Simulation summary

crystal; symmetry; system; theory; vacuum work function [eV]
NbCr₂Se₆; -; nanosheet; GGA-PBEsol; 5.29
Mo₂As₃(100) surface; P2₁/m, no. 11; 12.0 Å film; DFT-LDA; 5.18